Calculated properties

According to r2SCAN+rVV10+SOC, InSbSeTe2 (space group R3m) has a formation energy from the elements of -0.32 eV atom⁻¹.